Computed values

r²SCAN+rVV10 gives AlGa3N3P3Sc2 (space group Cm) (remark: doubtful: it includes the strain energy of another functional's geometry) a ΔE_mix vs. P31m Ga3Sc2AlN6 and P31m Ga3Sc2AlP6 of -30.05 meV/atom.